Simulation summary

Within DFT-PBE, intermetallic Ni7Zn3Ga4 (R3) is found to have an average volume per atom of 12.4 Å3/atom. Ba2SrTi3O9 (barium strontium titanium oxide) (P4mm) (+1.6% biaxial strain parallel to (001)) was studied in DFT-PBEsol, where its average volume per atom equals 12.6 Å3/atom.